Calculated properties

With DFT-PBEsol, we obtain for a (100) film of Lu₂Ni₂In (approximately 7 Å thick) an a of 3.502 angstrom, a unit cell dimension b of 7.193 angstrom, an average nearest-neighbor distance of 2.576 angstrom and a distance between the outermost atomic planes of 5.918 angstrom.
With DFT-PBEsol, we obtain for germanium-site iron (FeGe) in tetragonal Hf₂Ge (I4/mcm, #140) (1/8 substitution) a substitution energy E_sub of 2.26 eV.
With PET-OMat-S (machine-learned potential), we obtain for the (0001) surface of Sc4HfAl2 (R-3m) (7.3 Å film) a surface energy σ of 1.09 J/m^2.
Calculations on orthorhombic Zr₄IrPt₃Ga₂Al₂ (Imm2, #44) with SOGGA (remark: doubtful: it includes the strain energy of another functional's geometry) yield an energy relative to the composition-weighted average of Zr₂Pt₂GaAl and Zr₂Ir₂GaAl in their P6̄m2 forms of 5.299 meV/atom.
Calculations on a tetragonal CsLiCdTe₂(100) slab (I4̄m2, #119) (11.5 Å slab) with r2SCAN+SOC (remark: doubtful: it includes the strain energy of another functional's geometry) yield a surface energy σ of 0.40 J/m^2.
With DFT (r2SCAN), we obtain for a neutral phosphorus vacancy defect (VP) (site 3 of 4) in triclinic In₃Al₃P₄Sb₂ (P1, #1) (48-atom simulation cell, with respect to the elemental phases) (remark: doubtful) an E_form of 3.26 eV.
With GFN1-xTB (tight binding), we obtain for a neutral hydrogen interstitial defect (Hᵢ) in orthorhombic Ti₂WMoS₈ (Imm2, #44) (24-site supercell) (remark: doubtful: the average over energy may be far from the value at the Fermi level itself, and can even change the other way) a density of electronic states g(E) within roughly 0.4 eV on either side of the Fermi level of 0.477 states/eV per atom.
Calculations on cubic ScAgZn₂ (Fm3̄m, #225) with r2SCAN+SOC yield a density of electronic states g(E) within roughly 0.4 eV on either side of the Fermi level of 0.355 states/eV per atom.
Calculations on a (10-10) film of Mg₂Ir₃Sb (≈8-Å-thick layer, indices in the ordered crystal's lattice basis) with DFT (LDA) yield a vacuum work function of 4.42 eV.
Calculations on a neutral tellurium-on-mercury antisite defect (TeHg) (site 3 of 3) in trigonal MgHg₃Zn₂Te₆ (P3m1, #156) (36-site supercell) with HSE03 yield a calculated largest gap near E_F of 0.734 eV and a calculated E_gap (HOMO-LUMO) of 0.734 eV.
Calculations on silicon-site gold (AuSi) in hexagonal chromium disilicide (1/18 substitution) with r2SCAN+rVV10 yield a substitution energy E_sub of 2.60 eV.
Calculations on the (100) facet of tetragonal Co₂B (dicobalt boride) (I4/mcm, #140) (4.9 Å slab) with DFT-PBEsol yield a density of electronic states g(E) within roughly 0.2 eV on either side of the Fermi level of 1.386 states/eV per atom, a spin polarization around the Fermi energy of -58.23 % and a largest local magnetic moment (spin contribution) of 1.256 μB.